Calculated properties

Formula, Space group, System, Functional, Remark, Result
cadmium-doped wurtzite ZnS (4.17% of cation sites), -, "unstressed, disorder represented by a single Zn46Cd2S48 quasirandom cell", DFT (PBEsol), not checked against measurements, lattice constant a 3.796 Å; lattice constant c 6.230 Å
"Ge(100)-(2×1), with one OH and one H on each dimer, and every OH on the same side of the row", -, "surface Ge atom (bonded to 3 Ge, and to C of the adsorbate; 1.6 Å below the adsorbate-free surface's top heavy atom) beside reacted InMe3 (split into C2H6In (on O) and CH3 (on Ge)), coverage 0.78 per nm²", r2SCAN+rVV10, other products may be lower, shortest Ge–Ge bond length 2.44 Å; longest Ge–Ge bond length 2.49 Å; d(Ge–C_ads) 1.97 Å
ionization of [Co(C2H7O7P2)(H2O)4]²⁺ in water to H⁺ and the conjugate base [Co(C2H6O7P2)(H2O)4]⁺, -, "ligand, in any protonation state: 1-hydroxyethane-1,1-diphosphonate", PBE0-D3(BJ)/SMD//B3LYP-D4 with no outer waters and a literature proton hydration energy, the same calculation in ωB97M-V/SMD missed its lab check; the method's mean absolute error on like measurements is 4.1 log units, pKa value at 25 °C -7.4
trigonal tungsten carbide W2C, "P-31m, No. 162", In_W center, r2SCAN meta-GGA, not checked against measurements, heat of solution of indium (references: bulk In and bulk W) 2.65 eV